Computed values

When an O vacancy (charge +1; the missing O was bonded to 3 In and 1 Ga; nearest metals In at 1.8 Å, Ga at 2.0 Å, In at 2.5 Å, In at 2.6 Å and Zn at 3.2 Å) in amorphous InGaZnO4 of low density (5.53 g/cm³) is calculated with r2SCAN (remark: not checked against measurements; a learned potential made the glass; this form is never the stable one in HSE06), the standard deviation of the whole ESR pattern from In, Ga and H hyperfine splittings is 189.1 mT, the standard deviation of the whole ESR pattern from In, Ga and H hyperfine splittings (without the nucleus that adds most) is 31.0 mT and the participation ratio of the spin (as a share of a cell of about 170 atoms) is 0.059.